Relaxed structures from a DFT study of the aqueous cleavage of the Si-C bond of SiF3-CH2Si(OH)3 (a cluster model of SiC or SiCO) by HF; 3 further explicit waters

They can include metastable forms and fragments. Learned potentials proposed many of the starting structures.

The reactants' complex (1 C, 4 F, 12 H, 6 O and 2 Si atoms, singlet), relaxed in B3LYP-D4 in a continuum of water:
25
pbc="F F F"
O 2.696 -0.656 -0.845
Si 1.129 -0.171 -0.815
O 0.241 -1.554 -0.667
O 0.765 0.764 0.47
C 0.68 0.765 -2.361
Si -0.98 1.489 -2.483
F -1.181 2.759 -1.537
F -1.342 1.998 -3.953
F -2.147 0.472 -2.092
F -0.421 -2.065 3.263
O 1.422 -0.085 2.886
O -1.89 1.046 1.408
O -1.691 -1.645 1.286
H 3.394 -0.003 -1.007
H -1.047 -1.714 0.54
H -0.994 -1.899 2.396
H 1.406 1.586 -2.501
H 0.806 0.077 -3.217
H -1.91 -0.675 1.322
H 0.821 -0.836 3.089
H 2.316 -0.458 2.922
H -2.481 1.496 0.785
H -0.991 1.138 1.027
H 0.352 -2.281 -1.298
H 1.048 0.452 1.383

The products' complex (1 C, 4 F, 12 H, 6 O and 2 Si atoms, singlet), relaxed in B3LYP-D4 in a continuum of water:
25
pbc="F F F"
O -3.112 0.456 -1.389
Si -1.856 0.595 -0.34
O -0.522 1.261 -1.096
O -1.364 -0.929 0.033
C -2.409 1.616 1.082
Si 2.065 -0.182 1.91
F 0.824 0.834 2.208
F 0.951 -1.325 1.309
F 3.16 0.944 2.515
F 2.476 -1.235 3.084
O 0.021 -2.327 -1.991
O 1.478 -0.245 -1.798
O 2.819 -0.199 0.415
H -3 -0.065 -2.199
H -0.542 2.184 -1.393
H 0.399 -3.157 -1.66
H -2.678 2.632 0.75
H -1.603 1.697 1.827
H 2.047 -0.287 -0.955
H -0.626 -2.041 -1.308
H -3.29 1.166 1.566
H -0.557 -1.043 0.585
H 0.992 -1.151 -1.906
H 3.59 0.384 0.339
H 0.737 0.414 -1.586

An intermediate (1 C, 4 F, 12 H, 6 O and 2 Si atoms, singlet), relaxed in B3LYP-D4 in a continuum of water:
25
pbc="F F F"
O 1.665 -0.98 1.173
Si 0.487 -1.584 0.183
O 0.467 -3.228 0.163
O 0.975 -1.167 -1.345
C -1.098 -0.83 0.751
Si -2.305 -0.282 -0.566
F -3.908 -0.181 -0.248
F -2.51 -1.862 -1.161
F -1.848 0.209 -2.064
F -2.177 1.409 -0.077
O 1.332 1.473 -2.005
O 1.454 1.649 1.965
O 0.148 2.541 -0.03
H 2.584 -1.26 1.038
H 0.023 -3.703 0.881
H 0.584 -1.631 -2.102
H -1.616 -1.609 1.34
H -0.865 -0.006 1.439
H -0.771 2.145 -0.027
H 2.28 1.678 -2.027
H 1.271 0.503 -1.823
H 1.568 0.687 1.775
H 0.967 1.693 2.803
H 0.647 2.139 -0.849
H 0.643 2.199 0.813
